Calculated properties

| compound | space group | system | functional | remark | density of states within about 0.2 eV of the Fermi level [states/eV per atom] |
|---|---|---|---|---|---|
| Pd4Au3Sn2 | #12 | (010)-oriented surface, 8.3 Å thick film | PBEsol | doubtful | 0.380 |